Calculated properties

Within DFT (r2SCAN), a C dopant on an O site neighboring a Ta dopant on a Zr site in monoclinic O$_2$Zr (O site (4 × Zr, 2.15–2.27 Å), q = -1) is found to have a net Bader charge of one oxygen atom located 4.7 Å from the centre of the defect of -1.30 e, a net Bader charge of one oxygen atom located 5.1 Å from the centre of the defect of -1.31 e and a net Bader charge of one zirconium atom located 5.3 Å from the centre of the defect of 2.65 e.

Within r2SCAN+rVV10, Ru(EtCp)2 adsorbed on bare β-Si3N4(0001) (coverage 0.67 per nm², intact) (remark: partly dissociated, with a bond stretched by over 18%; the surface is metastable, as it has a lower form) is found to have a largest C-H bond length change upon adsorption of 0.020 angstrom.

A F dopant on an O site neighboring a S dopant on an O site in monoclinic HfO$_2$ (P2$_1$/c, #14) (charge 0, spin 1/2, on the O site with 3 Hf at a mean 2.08 Å and the O site with 3 Hf at a mean 2.08 Å, about C1 symmetry, nucleus: Hf with 5 O at 2.12 to 2.20 Å, 1 F at 2.30 Å and 1 S at 2.40 Å, with the most spin) was studied in hybrid DFT (HSE06) (remark: hardly checked against measurements for such a metal; this charge is never the stable one; the orbital term is left out, and may be large; the isotropic part lacks core polarization), where its ¹⁷⁷Hf principal hyperfine coupling constant (smallest in magnitude) equals -25.3 MHz, its ¹⁷⁷Hf HFC principal value A$_{ii}$ (second largest in magnitude) equals -37.3 MHz and its largest-magnitude principal value of the ¹⁷⁷Hf hyperfine tensor equals -51.7 MHz.

the splitting of surface-bound CH$_3$OH into surface-bound CH$_3$O and one H adatom on Ru(10$\bar{1}$5) with C6H5C2H5 preadsorbed at an areal density of 1.8 nm⁻² (1.69 nm² cell, PhEt: ethylbenzene) was studied in harmonic transition-state theory on r2SCAN+rVV10//rev-vdW-DF2 (remark: the same calculation in rev-vdW-DF2 missed its lab check on clean surfaces' barriers; any barrier to entering the layer is left out), where its log₁₀ of the reaction probability per gas-surface collision at 300 °C, without blocking by the layer equals 0.0.

the reaction ScCp3* → ScCp2* + (Cp)* on Al/Sc-terminated Al3Sc(111) precovered with 10.3 Sc per nm² (lateral cell area: 2.03 nm²) was studied in harmonic transition-state theory on rev-vdW-DF2 (remark: this method missed its lab check on clean surfaces' barriers; the program warned about an electronic state; only an estimate, as no saddle converged; may be too fast, as any rise to the separated fragments isn't counted), where its log10 of the reactive sticking coefficient at 300 °C equals 0.0.

Within RPBE//rev-vdW-DF2, SiCl$_2$(CH$_3$)$_2$* → SiCl$_2$CH$_3$* + CH$_3$* on Cu(111) (remark: the reactant is unbound in this method, so this means little) is found to have an E$_a$ from the adsorbed reactant of 2.77 eV.

Within DD-PBE0 on HSE06 geometries, a Mg dopant on an Al site neighboring the Cu interstitial in α-Al$_2$O$_3$ (R$\bar{3}$c, #167) (charge +1, spin 1/2, about C1 symmetry, nucleus: O with 3 Al at 1.87 to 2.08 Å, 1 Cu at 1.94 Å and 1 Mg at 2.08 Å, 1.94 Å from the atom with the most spin) (remark: the sign means little, as η is near 1) is found to have a nuclear quadrupole coupling constant of ¹⁷O of -1.93 MHz.

Within HSE06 on r2SCAN geometries, an O atom (bonded to 4 In at 2.06 to 2.63 Å) in amorphous In-Zn oxide (In:Zn = 5:1) (defect-free, quenched sample 3) (remark: such values missed their lab check; a learned potential made the glass) is found to have a ¹⁷O quadrupole coupling constant (C_Q) of 1.74 MHz.

A Zn dopant on a Ga site neighboring a N vacancy in GaN (charge +1, spin 1/2, about Cs symmetry, nucleus: Ga with 4 N at 1.93 to 2.00 Å, 5.28 Å from the atom with the most spin, mean of 2 alike) was studied in hybrid DFT (HSE06) (remark: this charge is never the stable one), where its ⁶⁹Ga quadrupolar coupling constant C$_Q$ equals 15.9 MHz, its electric field gradient asymmetry parameter equals 0.35, its Voronoi atomic spin population ρ equals 0.004 electrons, its s-projected spin magnetization within the atom's PAW sphere equals 0.001 electrons, its N$_p$↑ − N$_p$↓ in the atom's PAW sphere equals 0.002 electrons and its N$_d$↑ − N$_d$↓ in the atom's PAW sphere equals 0.001 electrons.

Within LAK on r2SCAN geometries, an H atom (neighbours Zn at 1.71 Å (which has 3 O), Zn at 1.75 Å (3 O), In at 2.30 Å (2 O); nearest O at 2.82 and 2.95 Å) at an O vacancy holding one H (charge 0; as H on metal; the missing O was bonded to 1 In and 2 Zn; nearest metals Zn at 1.8 Å, Zn at 1.9 Å, In at 2.5 Å, Zn at 2.8 Å and In at 3.0 Å) in amorphous In-Ga-Zn oxide (In:Ga:Zn = 1:1:4) (remark: not checked against measurements; a learned potential made the glass; this form is never the stable one in HSE06) is found to have a ¹H isotropic hyperfine coupling constant of 94 MHz, an A$_{min}$(¹H) (hyperfine principal value of smallest magnitude) of 90.0 MHz, an intermediate-magnitude principal value of the ¹H hyperfine tensor of 91.0 MHz and an A$_{max}$(¹H) (hyperfine principal value of largest magnitude) of 100 MHz.

Within G0W0@ωB97X-D3(BJ)//ωB97X-D3(BJ), gaseous MoCl(NMe2) (name: chloro(dimethylamido)molybdenum) (remark: not checked against measurements) is found to have a binding energy of occupied level 13 counted down from the HOMO, degenerate levels counted once of 12.5 eV, a binding energy of occupied level 14 counted down from the HOMO, degenerate levels counted once of 12.9 eV, a binding energy of occupied level 15 counted down from the HOMO, degenerate levels counted once of 13.6 eV, a binding energy of occupied level 16 counted down from the HOMO, degenerate levels counted once of 14.4 eV, a binding energy of occupied level 17 counted down from the HOMO, degenerate levels counted once of 15.6 eV and a binding energy of occupied level 18 counted down from the HOMO, degenerate levels counted once of 16.0 eV.

*CoH(PF$_3$)$_4$ → *Co(PF$_3$)$_4$ + *H over Co(0001) was studied in RPBE//rev-vdW-DF2 (remark: it probably has a faster way to split; the reactant is unbound in this method, so this means little), where its E$_a$ from the adsorbed reactant equals 0.99 eV.